First-principles data

| Crystal | System | Functional | Remark | Result |
|---|---|---|---|---|
| tin at the coincidence-lattice interface of copper (111) with the nitrogen-terminated (0001) face of WC-type TaN | A = 0.66 nm² per solute, coincidence lattice of 4:3 surface meshes, azimuthal rotation 30°, TaN strained by -0.6% and -0.6% | RPBE | the same calculation in r2SCAN missed its lab check; an idealized interface, with no sites tried inside the TaN; the fracture surfaces are metastable | change in ideal work of separation per segregant atom, Rice-Wang thermodynamic model, segregant on the TaN fracture surface (negative if embrittling) -1.40 eV |
| Ag solute atom at the [1-10]-axis Σ3 symmetric tilt CSL boundary on the (112) plane of bcc Mo | one impurity atom per 0.73 nm² | r2SCAN | only its sign was checked against measurements | solute-induced change in the work of separation per solute atom in the Rice-Wang model, lowest-energy site on either fracture surface (negative = embrittling) -1.84 eV; areal change in separation energy caused by the solute, for the most favorable site on either fracture surface -0.40 J/m^2 |
| S replacing Mo at the coincidence heterointerface of the tetragonal polymorph of MoSi$_{2}$, (110) face, and the N-terminated (111) face of TiN | A = 0.71 nm² per solute, coincidence lattice of 4:9 surface meshes, azimuthal rotation 0.1°, TiN strained by 0.9% and 0.6% | RPBE | the same calculation in r2SCAN missed its lab check; an idealized interface, with no sites tried inside the TiN; the fracture surfaces are metastable; a lower, rearranged form isn't counted | change in ideal work of separation per segregant atom, Rice-Wang thermodynamic model, segregant on the MoSi$_{2}$ fracture surface (negative if embrittling) -3.21 eV |
| Ni impurity at the (10-12) symmetric tilt boundary with [1-210] tilt axis in hexagonal close-packed Ru | one impurity atom per 0.69 nm² | r2SCAN | only its sign was checked against measurements | solute-induced change in the work of separation per solute atom in the Rice-Wang model, lowest-energy site on either fracture surface (negative = embrittling) -0.05 eV; areal change in separation energy caused by the solute, for the most favorable site on either fracture surface -0.01 J/m^2 |
| interfacial Cl in the Cu(111)/Ti-TiN(111) coincidence interface (Ti-terminated TiN) | A = 0.66 nm² per solute, coincidence lattice of 4:3 surface meshes, azimuthal rotation 30°, TiN strained by -2.4% and -2.4% | r2SCAN | this method missed its lab check; an idealized interface, with no sites tried inside the TiN; the conductor would break within itself first | ΔW$_{sep}$ per solute atom (Rice-Wang), solute on the Cu fracture surface, negative for embrittlement -2.75 eV; solute-induced change in work of separation, with the solute on the Cu side after fracture -0.66 J/m^2 |
| S substituting for Co at the coincidence interface of Si-terminated CoSi2(111) with Ti(0001) | one solute atom per 0.86 nm², matched at 7:12 surface cells, rotated by 10.9°, Ti strained by -2.2% and -2.2% | r2SCAN | this method missed its lab check; an idealized interface, with no sites tried inside the Ti; the partner has distorted; the fracture surfaces are metastable; a lower, rearranged form isn't counted; the host has moments that may be an artifact; the interface was relaxed in a higher electronic state; the conductor would break within itself first | ΔW$_{sep}$ per solute atom (Rice-Wang), solute on the Ti fracture surface, negative for embrittlement -4.04 eV; solute-induced change in work of separation, with the solute on the Ti side after fracture -0.76 J/m^2 |
| P substituting for Ni at the Σ5 (310)[001] symmetric tilt grain boundary in NiAl with the CsCl structure | one impurity atom per 0.78 nm² | PBEsol | not checked against measurements | change in Griffith work of interfacial separation per solute atom (Rice-Wang, negative if embrittling), solute kept at the site where cleavage finds it -1.11 eV |
| C substituting for Si at the (131) twin boundary in C54 TiSi2 | one solute atom per 0.73 nm², with a the shortest axis and c the longest | PBEsol | not checked against measurements | change in Griffith work of interfacial separation per solute atom (Rice-Wang, negative if embrittling), solute kept at the site where cleavage finds it -0.03 eV |
| Ag substituting for Mo at the (112)[1-10] symmetric tilt grain boundary in C11b MoSi2 | one solute atom per 0.82 nm² | PBEsol | not checked against measurements | solute-induced change in the work of separation per solute atom in the Rice-Wang model, lowest-energy site on either fracture surface (negative = embrittling) -2.38 eV |
| Cl substituting for Sc at the coincidence interface of Al3Sc(111) with Ti(0001) | one solute atom per 0.87 nm², matched at 1:4 surface cells, rotated by 0°, Ti strained by -1.6% and -1.6% | RPBE | the same calculation in r2SCAN missed its lab check; an idealized interface, with no sites tried inside the Ti; the conductor would break within itself first | change in ideal work of separation per segregant atom, Rice-Wang thermodynamic model, segregant on the Al$_{3}$Sc fracture surface (negative if embrittling) -0.52 eV |
| Co at the Σ17 (410)[001] symmetric tilt grain boundary in fcc Cu | one solute atom per 0.79 nm² | PBEsol | only its sign in r2SCAN was checked against measurements | change in Griffith work of interfacial separation per solute atom (Rice-Wang, negative if embrittling), solute kept at the site where cleavage finds it 0.26 eV |
| manganese segregated at the Ru(0001)∥Si-terminated 3C-SiC(111) coincidence interface | A = 0.76 nm² per solute, coincidence lattice of 4:3 surface meshes, azimuthal rotation 30°, SiC strained by 1.4% and 1.4% | r2SCAN | this method missed its lab check; an idealized interface, with no sites tried inside the SiC | ΔW$_{sep}$ per solute atom (Rice-Wang), solute on the Ru fracture surface, negative for embrittlement -0.14 eV; solute-induced change in work of separation, with the solute on the Ru side after fracture -0.03 J/m^2 |
| interstitial carbon at the Σ3 (112)[1-10] symmetric tilt GB in RhAl (CsCl structure type) | one impurity atom per 0.87 nm² | r2SCAN | not checked against measurements | change in Griffith work of interfacial separation per solute atom (Rice-Wang, negative if embrittling), solute kept at the site where cleavage finds it -0.09 eV; ΔW$_{sep}$ (solute at its as-cleaved surface site) -0.02 J/m^2; bulk-to-free-surface segregation energy of an interstitial solute in RhAl, solute left as cleaved (negative ⇒ segregation favoured) -2.14 eV |
| S in place of Mo at the MoSi$_{2}$(110) (tetragonal) / TaN(0001) (WC-type, Ta-terminated) coincidence interface | A = 0.71 nm² per solute, coincidence lattice of 4:9 surface meshes, azimuthal rotation 0.1°, TaN strained by 2.8% and 2.5% | r2SCAN | this method missed its lab check; an idealized interface, with no sites tried inside the TaN; the host has moments that may be an artifact; the conductor would break within itself first | change in ideal work of separation per segregant atom, Rice-Wang thermodynamic model, segregant on the TaN fracture surface (negative if embrittling) -4.78 eV; change in work of separation per unit area, solute on the TaN fracture surface -1.08 J/m^2 |
| Cl on the Cu site at the (101)[010] symmetric tilt grain boundary in θ-CuAl$_{2}$ | one impurity atom per 0.92 nm² | PBEsol | not checked against measurements; a lower structure of the clean boundary exists | change in Griffith work of interfacial separation per solute atom (Rice-Wang, negative if embrittling), solute kept at the site where cleavage finds it -2.67 eV |
| Si substituting for Al at the coincidence interface of RuAl(110) with Si-terminated 3C-SiC(111) | A = 1.64 nm² per solute, coincidence lattice of 13:20 surface meshes, azimuthal rotation 16.1°, SiC strained by 0.8% and -1.3% | r2SCAN | this method missed its lab check; an idealized interface, with no sites tried inside the SiC; the host has moments that may be an artifact | change in ideal work of separation per segregant atom, Rice-Wang thermodynamic model, segregant on the RuAl fracture surface (negative if embrittling) 0.08 eV; change in work of separation per unit area, solute on the RuAl fracture surface 0.01 J/m^2 |
| Cl substituting for Si at the coincidence interface of B20 CoSi(001) with Ti(0001) | one solute atom per 1.15 nm², matched at 6:15 surface cells, rotated by 0°, Ti strained by 3.4% and -0.5% | PBEsol | the same calculation in r2SCAN missed its lab check; an idealized interface, with no sites tried inside the Ti; the partner has distorted; a lower structure may exist; a lower, rearranged form isn't counted; the interface was relaxed in a higher electronic state; the conductor would break within itself first | change in ideal work of separation per segregant atom, Rice-Wang thermodynamic model, segregant on the CoSi fracture surface (negative if embrittling) -1.02 eV |
| Cl in place of Al at the NiAl(110) / 3C-SiC(111) (Si-terminated) coincidence interface | A = 1.16 nm² per solute, coincidence lattice of 10:14 surface meshes, azimuthal rotation 10.9°, SiC strained by 1.4% and -0.6% | PBEsol | the same calculation in r2SCAN missed its lab check; an idealized interface, with no sites tried inside the SiC | change in ideal work of separation per segregant atom, Rice-Wang thermodynamic model, segregant on the NiAl fracture surface (negative if embrittling) -1.11 eV |
| carbon at the coherent heterophase boundary joining the (111) plane of rhodium to the (0001) plane of ruthenium | one impurity atom per 0.75 nm², near-coincidence match of 1:1 surface cells, in-plane rotation 0°, misfit accommodated by straining the ruthenium -0.6% and -0.6% | PBEsol | the same calculation in r2SCAN missed its lab check; an idealized interface, with no sites tried inside the Ru; the conductor would break within itself first | ΔW$_{sep}$ per solute atom (Rice-Wang), solute on the Ru fracture surface, negative for embrittlement -0.78 eV |
| phosphorus at the coincidence-lattice interface of rhodium (111) with the nitrogen-terminated (0001) face of WC-type TaN | A = 1.00 nm² per solute, coincidence lattice of 16:13 surface meshes, azimuthal rotation 13.9°, TaN strained by 1.5% and 1.5% | RPBE | the same calculation in r2SCAN missed its lab check; an idealized interface, with no sites tried inside the TaN; the fracture surfaces are metastable | ΔW$_{sep}$ per solute atom (Rice-Wang), solute on the Rh fracture surface, negative for embrittlement -0.71 eV |
| Si at the Mo(110)/Ti(0001) coincidence interface | one impurity atom per 1.05 nm², near-coincidence match of 15:14 surface cells, in-plane rotation 0.4°, misfit accommodated by straining the titanium 1.4% and -0.6% | PBEsol | the same calculation in r2SCAN missed its lab check; an idealized interface, with no sites tried inside the Ti; the partner has distorted | ΔW$_{sep}$ per solute atom (Rice-Wang), solute on the Mo fracture surface, negative for embrittlement 0.41 eV |
| interstitial F at the coincidence interface of Al-terminated θ-CuAl2(001) with two sheets of graphene | solute density one per 1.08 nm², 3:20 coincidence cell, 15° rotation, graphene strained by 3.5% and -0.4% | r2SCAN+rVV10 | the same calculation in r2SCAN missed its lab check; an idealized interface, with no sites tried inside the graphene | change in ideal work of separation per segregant atom, Rice-Wang thermodynamic model, segregant on the CuAl$_{2}$ fracture surface (negative if embrittling) -0.05 eV; change in work of separation per unit area, solute on the CuAl$_{2}$ fracture surface -0.01 J/m^2 |
| Al at the coincidence interface of Rh(111) with Si-terminated 3C-SiC(111) | one solute atom per 0.75 nm², matched at 4:3 surface cells, rotated by 30°, SiC strained by 0.7% and 0.7% | r2SCAN | this method missed its lab check; an idealized interface, with no sites tried inside the SiC; the conductor would break within itself first | ΔW$_{sep}$ per solute atom (Rice-Wang), solute on the Rh fracture surface, negative for embrittlement -0.22 eV; solute-induced change in work of separation, with the solute on the Rh side after fracture -0.05 J/m^2 |
| interfacial Mg in the Rh(111)/Ti-TiN(111) coincidence interface (Ti-terminated TiN) | A = 1.00 nm² per solute, coincidence lattice of 16:13 surface meshes, azimuthal rotation 13.9°, TiN strained by -0.4% and -0.4% | r2SCAN | this method missed its lab check; an idealized interface, with no sites tried inside the TiN; the conductor would break within itself first | ΔW$_{sep}$ per solute atom (Rice-Wang), solute on the Rh fracture surface, negative for embrittlement -0.63 eV; solute-induced change in work of separation, with the solute on the Rh side after fracture -0.10 J/m^2 |